First-principles data

r²SCAN gives S in place of Si at the interface of β-Si3N4 on Si(111) (1.95×10¹⁴ per cm²) (remark: another sort of site lies lower; a lone dopant may differ; an idealized interface; this method failed its lab check) a relative energy when substituting for Si in the bulk-like region of Si (main interface site = 0) of 0.92 eV, an energy for Si-site substitution in the sixth atomic plane of Si with respect to the main interfacial site of 0.88 eV, an energy for Si-site substitution in the third atomic layer of Si with respect to the main interfacial site of 0.04 eV, an energy of the substitutional solute in the first atomic layer on the Si side, relative to the primary interface site of 0.16 eV, an energy at the substitutional site in the second Si atomic layer relative to the main interface site of 0.00 eV and a relative total energy with the impurity replacing an interfacial N atom, main interface site as zero of -0.71 eV.

r²SCAN predicts that Ge on (001)-oriented Si<sub>0.25</sub>Ge<sub>0.75</sub> with In occupying Ge or Si lattice sites at the interface (1.59×10¹⁴ per cm²) (remark: the alloy is an ordered stand-in) has an energy of the substitutional solute in the first atomic layer on the Ge side, relative to the primary interface site of 0.02 eV, an energy at the substitutional site in the second Ge atomic layer relative to the main interface site of 0.00 eV and a relative energy when substituting for Ge in the bulk-like region of Ge (main interface site = 0) of -0.02 eV.

HSE06 gives Mg in place of Al, Ga or In at the interface of In0.5Al0.5P on In0.5Ga0.5P(001) (1.55×10¹⁴ per cm²) a relative energy (Ga site in bulk-like In<sub>0.5</sub>Ga<sub>0.5</sub>P vs. main interface site) of -0.03 eV, an energy on the Ga site in the fourth atomic layer of In<sub>0.5</sub>Ga<sub>0.5</sub>P relative to the main interface site of 0.00 eV, an energy for Ga-site substitution in the second In<sub>0.5</sub>Ga<sub>0.5</sub>P atomic layer with respect to the main interfacial site of 0.01 eV and a relative energy (Al site in bulk-like In<sub>0.5</sub>Al<sub>0.5</sub>P vs. main interface site) of 0.11 eV.

HSE06 predicts that interfacial Te occupying As or P lattice sites in the In<sub>0.5</sub>Ga<sub>0.5</sub>P/GaAs(001) heterostructure (1.56×10¹⁴ per cm²) has a relative energy (As site in bulk-like GaAs vs. main interface site) of -0.01 eV, an energy with respect to the main interfacial site when replacing arsenic in the first atomic layer of GaAs of -0.01 eV, an energy for P-site substitution in the second In<sub>0.5</sub>Ga<sub>0.5</sub>P atomic layer with respect to the main interfacial site of 0.00 eV and a relative energy (P site in bulk-like In<sub>0.5</sub>Ga<sub>0.5</sub>P vs. main interface site) of 0.00 eV.

HSE06 gives interstitial F at the NiSi(100)/Si(111) interface (1.3×10¹⁴ per cm²) (remark: another sort of site lies lower; the contact is strongly strained; an idealized interface; the same calculation in r2SCAN failed its lab check) an interstitial energy in the silicon interior with respect to the main interface site of 1.35 eV, an energy of an interstitial at the interface relative to the main interface site of 0.00 eV, an energy of the substitutional solute in the first atomic layer on the Si side, relative to the primary interface site of -0.22 eV and an interstitial energy in the NiSi interior with respect to the main interface site of 2.93 eV.

r²SCAN gives Zn substituting for Ge or Si at the Si/Si<sub>0.75</sub>Ge<sub>0.25</sub>(001) interface (1.66×10¹⁴ per cm²) (remark: the alloy is an ordered stand-in) a relative energy (Si site in bulk-like Si<sub>0.75</sub>Ge<sub>0.25</sub> vs. main interface site) of 0.03 eV, a relative energy (Ge site in bulk-like Si<sub>0.75</sub>Ge<sub>0.25</sub> vs. main interface site) of 0.06 eV, an E(Si site, 6th atomic layer of Si<sub>0.75</sub>Ge<sub>0.25</sub>) − E(main interface site) of -0.02 eV, a relative energy ΔE at the substitutional Ge site in the third atomic layer of Si<sub>0.75</sub>Ge<sub>0.25</sub> (main interface site taken as zero) of 0.08 eV, a relative energy ΔE at the substitutional Si site in the third atomic layer of Si<sub>0.75</sub>Ge<sub>0.25</sub> (main interface site taken as zero) of 0.00 eV and an energy for Si-site substitution in the second Si<sub>0.75</sub>Ge<sub>0.25</sub> atomic layer with respect to the main interfacial site of 0.02 eV.

r²SCAN gives Te substituting for N at the ZrB<sub>2</sub>(0001)/GaN(0001) interface (2.85×10¹⁴ per cm²) (remark: a lone dopant may differ; an idealized interface; this method failed its lab check on Si and Ge) a relative energy (N site in bulk-like GaN vs. main interface site) of 2.38 eV, an E(N site, 6th atomic layer of GaN) − E(main interface site) of 2.00 eV, an energy on the N site in the fourth atomic layer of GaN relative to the main interface site of 1.46 eV and an energy for N-site substitution in the second GaN atomic layer with respect to the main interfacial site of 0.00 eV.

HSE06 predicts that Ge_Si at the TiN(111)/Si(111) interface (1.95×10¹⁴ per cm²) (remark: an idealized interface; the same calculation in r2SCAN failed its lab check) has a relative energy when substituting for Si in the bulk-like region of Si (main interface site = 0) of 0.03 eV and an energy for Si-site substitution in the third atomic layer of Si with respect to the main interfacial site of 0.00 eV.

r²SCAN gives In in place of Ge at the interface of NiGe(010) on Ge(001) (1.55×10¹⁴ per cm²) (remark: an idealized interface; this method failed its lab check) a relative energy when substituting for Ge in the bulk-like region of Ge (main interface site = 0) of 0.84 eV, an energy at the substitutional site in the seventh Ge atomic layer relative to the main interface site of 0.80 eV, an energy for Ge-site substitution in the third atomic layer of Ge with respect to the main interfacial site of 0.60 eV, an energy of the substitutional solute in the first atomic layer on the Ge side, relative to the primary interface site of 0.00 eV, a relative energy ΔE at the substitutional Ge site in the third atomic layer of NiGe (main interface site taken as zero) of 0.12 eV and a relative energy (Ge site in bulk-like NiGe vs. main interface site) of 0.27 eV.

HSE06 predicts that Sn in place of Ge or Si at the interface of Si0.5Ge0.5 on Si(110) (1.19×10¹⁴ per cm²) (remark: the alloy is an ordered stand-in) has a relative energy when substituting for Si in the bulk-like region of Si (main interface site = 0) of 0.01 eV, an energy for Si-site substitution in the third atomic layer of Si with respect to the main interfacial site of 0.00 eV, an energy of the substitutional solute in the first atomic layer on the Si side, relative to the primary interface site of 0.00 eV and a relative energy (Si site in bulk-like Si<sub>0.5</sub>Ge<sub>0.5</sub> vs. main interface site) of 0.02 eV.

r²SCAN predicts that TiN(111)/GaN(10-10) interface with S substituted for N (3.03×10¹⁴ per cm²) (remark: the contact is strongly strained; a lone dopant may differ; an idealized interface; this method failed its lab check on Si and Ge) has a relative energy (N site in bulk-like GaN vs. main interface site) of 2.42 eV, an E(N site, 6th atomic layer of GaN) − E(main interface site) of 2.08 eV, a relative energy ΔE at the substitutional N site in the third atomic layer of GaN (main interface site taken as zero) of 0.85 eV, an energy with respect to the main interfacial site when replacing nitrogen in the first atomic layer of GaN of 0.00 eV, an energy with respect to the main interfacial site when replacing nitrogen in the first atomic layer of TiN of 0.29 eV and a relative energy ΔE at the substitutional N site in the third atomic layer of TiN (main interface site taken as zero) of 0.29 eV.

r²SCAN gives N_Si at the TiSi(001)/Si(111) interface (1.95×10¹⁴ per cm²) (remark: another sort of site lies lower; the contact is strongly strained; a lone dopant may differ; an idealized interface; this method failed its lab check) an energy of an interstitial at the interface relative to the main interface site of -0.25 eV, a relative energy ΔE at the substitutional Si site in the third atomic layer of TiSi (main interface site taken as zero) of 0.95 eV, an interstitial energy in the TiSi interior with respect to the main interface site of 0.42 eV and a relative energy (Si site in bulk-like TiSi vs. main interface site) of 1.20 eV.